Computed values

We ran r²SCAN on ordered Na0.8Li0.2Br (I4/mmm, No. 139) and found that its bulk modulus B_0 is 23 GPa.
When Nb3CN2 (P-3m1, No. 164) (biaxially strained by +2.4% in the (0001) plane) is calculated with GGA-PBEsol, the mean atomic volume is 11 Å³/atom.
When Nb2YLaO8 (C2, No. 5) (shear strain of +6.75% between the [100] and [010] directions) is calculated with MACE-MPA-0 (machine-learned potential), the E_strain is 6.826 meV/atom and the σ_shear is 2.326 GPa.
When SiGeN2O (P2_1, No. 4) (biaxially strained by +2% in the (100) plane) is calculated with GGA-PBEsol, the static dielectric constant ε_0 is 7.